Within r2SCAN + a Boltzmann size-effect model, L12 LuAl3 in Pm-3m, cubic ((111) top surface, current in that plane and perpendicular to [10-1], single crystal with fully diffuse surfaces) (remark: not checked against measurements; its bulk resistivity comes from a calculation that missed its lab check) is found to have a ρ(295 K) of a square wire, w = h = 5 nm of 32.3 μΩ cm, a ρ(295 K) of a square wire, w = h = 10 nm of 19.6 μΩ cm and a ρ(295 K) of a square wire, w = h = 20 nm of 13.1 μΩ cm.

the Σ5 (001) twist grain boundary in fcc Cu was studied in LAK + Landauer transport (remark: the same calculation in r2SCAN missed its lab check), where its Sharvin-corrected specific resistance equals 0.156 fΩ m², its mean electron reflectivity equals 14.7 % and its Landauer conductance divided by cross-sectional area equals 0.9418 ×10¹⁵ S/m².

The reaction HfCp(NMe2)3 → Hf(C5H5)(NMe2)2* + NMe2* (HfCp(NMe2)3 = (cyclopentadienyl)tris(dimethylamido)hafnium) at a full inhibitor layer of isopropanol (bound by iPrOH → C3H7O* + ½ H2; 4.0 per nm²) on clean W(110) (1.48 nm² cell, gas at 10 Pa) was studied in transition-state theory on optB88-vdW//r2SCAN+rVV10 (remark: not checked against measurements; with estimated vibrations), where its log10[k(250 °C)/s⁻¹] for the adsorbed precursor state reacting equals -22.4.

an isolated pair of neutral Zn and Ba atoms (lowest electronic state found, classical scattering by the repulsive part of the potential, by centre-of-mass energy) was studied in scalar-relativistic PBE0 (remark: not checked against measurements), where its transport cross section at 100 eV equals 4.66 Å², its transport cross section at 300 eV equals 2.90 Å², its transport cross section at 1000 eV equals 1.63 Å² and its transport cross section at 3000 eV equals 0.862 Å².

Within r²SCAN, a Zn atom (bonded to 4 O; 3.15 Å from the defect) at an O vacancy holding one H (charge +1; as H on metal; the missing O was bonded to 1 Ga and 2 Zn; nearest metals Ga at 1.7 Å, Zn at 2.0 Å, Ga at 3.0 Å, Zn at 3.1 Å and Ga at 3.7 Å) in amorphous InGaZnO4 of low density (5.53 g/cm³) (remark: such values missed their lab check; a learned potential made the glass) is found to have a ⁶⁷Zn NMR quadrupolar coupling parameter C_Q of 33.6 MHz and an EFG asymmetry parameter η of 0.67.

Within B2GP-PLYP-D3(BJ)//ωB97X-D3(BJ), the gas-phase dissociative ionization e⁻ + PhCOOH → Ph + HOCO⁺ + 2 e⁻ (parent molecule: benzoic acid) (remark: this method's mean absolute error is over its lab check's limit) is found to have a 0 K thermochemical threshold energy of 12.60 eV.

HfCl4 adsorbed on a full inhibitor layer of butanethiol (bound by BuSH + OH* → C4H9S* + H2O; 5.6 per nm²) on Cu2O(100) with 5.6 bridging OH per nm² (a model of copper's native oxide) (1.43 nm² cell) was studied in r2SCAN+rVV10, where its closest Hf···H contact, Hf of the molecule to H of an inhibitor equals 3.01 Å, its Hf height of the precursor above the pristine layer's top heavy atom equals 3.4 Å and its net Bader charge of the adsorbed molecule equals 0.00 e.

one copper atom on free-standing graphene with a double vacancy whose 4 edge atoms are replaced by oxygen (where it lands) was studied in r2SCAN+rVV10, where its Bader charge of Cu equals 0.16 e, its Cu magnetic moment (Hirshfeld) equals 0.38 μ_B, its total magnetic moment equals 1 μ_B and its nearest-neighbour Cu–C distance equals 1.96 Å.

Within HSE06 on r2SCAN geometries, the anti-phase boundary on the (110) plane in cubic InAs in F-43m, cubic (after sliding sideways from the ideal structure, under 3% tensile strain along the plane's normal, counting the work against that constant stress) (remark: not checked against measurements; the cell has little or no gap) is found to have a fault energy per unit area of 421 mJ/m².

Within PBEsol, zinc-blende-type Al0.83Sc0.17N alloyed with Ga at a cation fraction of 16.7% (stress-free, one quasi-random Al32Sc8Ga8N48 cell) is found to have an a of 4.475 Å.

aqueous-phase Si–N bond cleavage by H2O in the silicon nitride model cluster Si(OH)3-NHSiF3 (3 further explicit waters, in pure water, associative path) was studied in PBE0-D3(BJ)/SMD//B3LYP-D4 (remark: this method missed its lab check; ωB97M-V's Si-N barriers are far below those from measured etch rates), where its Gibbs energy of activation at 25 °C taken as the largest increase from the reactants or any preceding minimum equals 80.2 kJ/mol and its log10 of the pseudo-first-order Eyring rate constant per bond in s⁻¹ at 25 °C in pure water equals -1.3.

An inhibitor layer of (dimethylamino)trimethylsilane (bound by SiMe3(NMe2) → SiC3H9* + C2H6N*) on clean (001) surface of C54-TiSi2 (1.57 nm² cell, 0.6 molecules per nm²) was studied in r2SCAN+rVV10 (remark: the slab has a lower form), where its mean length of the Si-Si bonds to the surface equals 2.37 Å, its average Bader partial charge of the largest surface-bound fragment of a molecule equals -0.14 e and its change in cell dipole moment relative to the uninhibited surface, positive with the positive end outward equals 0.50 e Å.

Within PBE0-D3(BJ), the gas-phase reaction cyclo[CH(SiCl3)CHCHCHCH] → cyclo[C(SiCl2)CHCHCHCH] + HCl (remark: the same calculation in ωB97M-V missed its lab check on main-group barriers; the saddle lies below the separated products) is found to have a ΔH‡(298 K), single step of 280.5 kJ/mol and an entropy change on activation at 298 K and 1 bar, one step of 11 J/(mol K).

An O atom (bonded to 4 Zn; 3.12 Å from the defect) at interstitial H (charge +1; as a hydroxyl; nearest metals Zn at 2.6 Å, In at 2.7 Å, In at 2.7 Å, In at 2.9 Å and Zn at 2.9 Å) in amorphous InGaZnO_x (In/Ga/Zn molar ratio 5/1/6) was studied in HSE06 on r2SCAN geometries (remark: such values missed their lab check; a learned potential made the glass), where its ¹⁷O QCC (C_Q) equals 2.80 MHz.

Within RPBE//rev-vdW-DF2, AlH2* → AlH* + H* on the Al-terminated Al3Ti(110) surface is found to have an Ea from the adsorbed reactant of 0.40 eV.

Rh(CH2CHCH2)3 adsorbed on Al/Rh-terminated RhAl(110) was studied in detailed balance with unit sticking on optB88-vdW//rev-vdW-DF2 (remark: the same calculation in rev-vdW-DF2 missed its lab check on binding energies), where its log10(k_des/s⁻¹) at 200 °C equals 9.2, its log10(k_des/s⁻¹) at 300 °C equals 10.5 and its log10(k_des/s⁻¹) at 400 °C equals 11.5.

AlCl3I(ads) → AlCl3(ads) + I(ads) on Al3Sc(111) with mixed Al/Sc termination was studied in harmonic transition-state theory on r2SCAN+rVV10//rev-vdW-DF2 (remark: the same calculation in rev-vdW-DF2 missed its lab check on barriers), where its log10 of the forward rate coefficient in s⁻¹ at 200 °C equals 10.3, its log10 of the forward rate coefficient in s⁻¹ at 300 °C equals 10.6, its log10 of the forward rate coefficient in s⁻¹ at 400 °C equals 10.9 and its log10 of the backward rate constant in site⁻¹ s⁻¹ at 300 °C and unit coverages equals 4.0.

a single gas-phase pair of neutral Co and Cu atoms (lowest electronic state found, relative to the separate atoms) was studied in scalar-relativistic CCSD(T) (remark: not checked against measurements; less sure, as one determinant describes the pair poorly), where its interaction energy at a separation of 0.8 Å equals 217.7 eV, its interaction energy at a separation of 0.9 Å equals 132.5 eV, its interaction energy at a separation of 1 Å equals 80.20 eV and its interaction energy at a separation of 1.4 Å equals 11.48 eV.

Within PBEsol, orthorhombic Rh2Ge in Pnma, orthorhombic (r2SCAN structure, axes b < a < c) is found to have an a-axis ρ₀λ figure of merit in the constant-mean-free-path approximation of 14.7 ×10⁻¹⁶ Ω m², a ρλ along the b axis at constant λ of 15.7 ×10⁻¹⁶ Ω m², a ρ₀λ product along c (constant mean free path approximation) of 12.4 ×10⁻¹⁶ Ω m² and a constant-mean-free-path ρλ (harmonic mean over the three principal axes) of 14.1 ×10⁻¹⁶ Ω m².

Within r2SCAN+rVV10, the reaction [C4H11O3P]* + Ru(tmm)(CO)3 → [C4H11O3P]Ru(tmm)(CO)2* + CO (Ru(tmm)(CO)3 = tricarbonyl(trimethylenemethane)ruthenium) at a full inhibitor layer of butylphosphonic acid (bound by BuPO3H2 + OH* → PC4H10O3* + H2O; 4.5 per nm²) on hydroxylated m-ZrO2(-111) with 4.5 bridging OH/nm² (1.33 nm² cell) (remark: not checked against measurements; the reference layer relaxed to a lower form) is found to have a final-state energy with products adsorbed, relative to reactants at infinite separation of 1.38 eV.

Chlorine in an interstitial position in cubic diamond (C) (charge +1, no free-carrier scattering, 1e20 defects/cm³) was studied in r2SCAN + T-matrix and Boltzmann transport (remark: this method missed its lab check on dopants that give free carriers), where its average inverse relaxation time for phonon-defect scattering at 4 THz (force-constant change ΔK only) equals 1.3 ns⁻¹, its average inverse relaxation time for phonon-defect scattering at 6 THz (force-constant change ΔK only) equals 12 ns⁻¹, its average inverse relaxation time for phonon-defect scattering at 8 THz (force-constant change ΔK only) equals 120 ns⁻¹, its average inverse relaxation time for phonon-defect scattering at 12 THz (force-constant change ΔK only) equals 87 ns⁻¹, its average inverse relaxation time for phonon-defect scattering at 16 THz (force-constant change ΔK only) equals 130 ns⁻¹ and its average inverse relaxation time for phonon-defect scattering at 24 THz (force-constant change ΔK only) equals 180 ns⁻¹.

the gas-phase reaction CoCp(CO) + Si(NH2)(OSiH3)3 → CoH(NHSi(OSiH3)3)Cp(CO) (second reactant: a molecular model of an amino group on oxide; surface modeled: silicon oxynitride) was studied in transition-state theory with Eckart tunneling on r2SCAN-D4//ωB97X-D3(BJ) (remark: not checked against measurements; needs a change of spin, so may be far slower), where its log10 of the high-pressure-limit rate constant (cm³ molecule⁻¹ s⁻¹) for the singlet pathway at 100 °C equals -21.5, its log10 of the high-pressure-limit rate constant (cm³ molecule⁻¹ s⁻¹) for the singlet pathway at 200 °C equals -20.8, its log10 of the high-pressure-limit rate constant (cm³ molecule⁻¹ s⁻¹) for the singlet pathway at 300 °C equals -20.3 and its log10 of the high-pressure-limit rate constant (cm³ molecule⁻¹ s⁻¹) for the singlet pathway at 400 °C equals -20.0.

Pt on C's site in 3C-SiC in F-43m (in the growth that favours it most, with chemical potentials relative to the elements of -0.93 eV for Pt and -0.14 eV for C) was studied in r2SCAN with HSE06 band edges (remark: not converged with the cell's size; the defect may not keep this charge in a larger cell; not checked against measurements), where its formation energy (charge -1, Fermi level at VBM) equals 8.56 eV.

fluorite-type ScH2 in Fm-3m (r2SCAN structure) was studied in PBEsol + Boltzmann transport with a constant relaxation time (remark: the same calculation in r2SCAN missed its lab check on Hall coefficients for a constant mean free path), where its ordinary Hall coefficient R0 in the weak-field limit at 295 K (negative for electron-like carriers) equals 0.461 ×10⁻¹⁰ m³/C.

Oxygen in an interstitial position complexed with oxygen in an interstitial position in Si (charge 0, Cs symmetry, atom: one of the defect's two O, with 2 Si as neighbours) was studied in r²SCAN, where its ωE (stiffest axis, all other atoms clamped) equals 965 cm⁻¹, its Einstein wavenumber along the intermediate principal axis (all other atoms fixed) equals 379 cm⁻¹ and its Einstein wavenumber along the softest principal axis (all other atoms fixed) equals 193 cm⁻¹.

Within HSE06+rVV10 on r2SCAN+rVV10 geometries, Co/1H-WS2 monolayer with one upper-face S monovacancy (one Co atom, no substrate) (remark: not checked against measurements) is found to have a through-layer migration barrier for an atom landing on the upper face, relative to its landing site of 4.87 eV and an Ea for penetration of the sheet from below, from the landing site of 3.39 eV.

Within rev-vdW-DF2, the reaction CO2* → CO* + O* on Si-terminated CoSi2(111) precovered with 3.6 CO per nm² (1.12 nm² cell) (remark: this method missed its lab check on clean surfaces' barriers; any barrier to entering the layer is left out) is found to have a transition-state energy referenced to the vapour-phase reactant of -0.02 eV.

A surface Mo atom (bonded to 10 Mo, and to 2 C and Mg of the adsorbate; 0.2 Å above the adsorbate-free surface's top heavy atom; one of 2 alike) beside intact adsorbed MgCp2 on clean Mo(110) (coverage 0.89 per nm²) was studied in r2SCAN on r2SCAN+rVV10 geometries (remark: partly dissociated, with a bond stretched by over 18%), where its ground-state partial charge on Mo from Bader analysis equals 0.16 e and its final-state Bader charge of Mo, including the core-hole charge equals -0.30 e.

a V_O in a TiN(001)-electrode stack of amorphous Ta2O5 (5.1 Å from the electrode's outer plane at interface 1, in the amorphous Ta2O5, at a site bonded to 3 Ta, 8.6×10¹³ per cm²) was studied in LAK (remark: one site in one model; includes a wider rearrangement of the stack; not checked against measurements), where its defect formation energy, EF set by the metal electrode, μ from the total energy of the O2 molecule equals 6.41 eV, its energy of O uptake by the electrode from this site onto an interior N site, the N relocating towards or into the interface (negative when downhill) equals 6.96 eV, its oxygen scavenging energy of this site, with the O filling an existing N vacancy of the electrode (negative = favorable) equals 1.79 eV and its interface segregation energy of O from this site, nearer interface (negative if favourable) equals 2.97 eV.

gaseous SiMe4 (name: tetramethylsilane) was studied in ωB97X-D3(BJ), where its zero-point vibrational energy equals 4.030 eV.

N on O's site next to interstitial Cu in monoclinic HfO2 in P21/c (in its lowest form at each charge) was studied in DD-r2SCAN (remark: not checked against measurements), where its relaxation volume of the defect with charge +1, electron chemical potential at the VBM equals 7.4 Å^3 and its relaxation volume for q = +1, EF at the CBM equals 8.6 Å^3.

Within PBEsol, monoclinic (P21/c) HfO2 with Si on 18.8% of the cation sites (stress-free, one quasi-random Hf26Si6O64 cell) (remark: not checked against measurements; the monoclinic phase is strongly distorted) is found to have a shortest pseudocubic lattice parameter of 5.018 Å, a bpc (apc ≤ bpc ≤ cpc) of 5.036 Å and a pseudocubic long-axis length of 5.290 Å.